Computed values

BrCs4H3 [Pmmm] by DFT-r2SCAN -> a-axis length 4.677 Å, unit-cell parameter b 6.866 Å, unit-cell parameter c 9.518 Å
palmierite-type Ba3Nb2O8, Br_O center (2-fold site), site fraction 1/16 by DFT-r2SCAN -> computed maximum bandgap in the neighbourhood of the Fermi energy 4.327 eV
C4NbTa6V [P3m1], Cr_V center, site fraction 1/4 by BEEF-vdW (remark: doubtful) -> total magnetization of the cell 0.959 Bohr magnetons, maximum site-projected spin moment 0.784 Bohr magnetons
STe7W4 [P3m1], As_Te center (site 1 of 7), site fraction 1/28 by DFT (LDA) (remark: doubtful) -> total magnetization of the cell 0.326 Bohr magnetons, maximum site-projected spin moment 0.053 Bohr magnetons
Hf3Ti5Si8 [Pm] by OFR2 (remark: doubtful: it includes the strain energy of another functional's geometry) -> formation energy -0.77 eV atom⁻¹
Y2GaSi2 [P4/mbm], neutral H interstitial, 30-atom cell by DFT (LDA) -> average DOS within approximately ±0.4 eV of the Fermi level 0.376 states/eV per atom
AsNi2Sn [Pmmn], Ge_Sn center, site fraction 1/8 by DFT-HSE06 -> substitution energy 0.23 eV
AgAu4Mn [P4/mmm], (1 1 0) face, 9.5 Å thick film by DFT-PBEsol (remark: not the ground state) -> work function φ 4.95 eV
AgIn3 [Pm-3m], Mg substituting for In (10-fold site), 1 in 18 by DFT-r2SCAN (remark: doubtful) -> average DOS within approximately ±0.4 eV of the Fermi level 0.400 states/eV per atom
Be2La2O5 [C2/c] by DFT-HSE06 -> computed maximum bandgap in the neighbourhood of the Fermi energy 5.746 eV, computed energy gap between occupied and unoccupied states 5.746 eV
CaCu2O3 [Pmmn], Ge substituting for O (3-fold site), 1 in 24 by DFT-r2SCAN -> a-axis length 4.472 Å, unit-cell parameter b 9.642 Å, unit-cell parameter c 3.584 Å, mean distance between the dopant and its 3 nearest neighbours 2.142 Å, volume change per atom 5.955 %
Ag3CuP4Se4 [Pm] by DFT-PBEsol -> cell volume per atom 21.3 A^3/atom
Mg5In6Al [Immm], (001) surface, 20.4 Å film by PET-OMAD-S (machine-learned potential) -> specific surface energy 0.56 J/m^2
Mg2Rh2Sr [I4/mmm], Li_Mg center, site fraction 1/10 by SOGGA -> average DOS within approximately ±0.4 eV of the Fermi level 0.721 states/eV per atom
CaMgY2 [P4/mmm], (1 1 0) face, 7.9 Å thick film by WC (remark: doubtful: it includes the strain energy of another functional's geometry) -> specific surface energy 0.97 J/m^2
C4NbSi2W [P3m1], neutral V_Si center (site 1 of 2), supercell size: 32 atoms, reference: pure elements by DFT-r2SCAN -> E_f 6.03 eV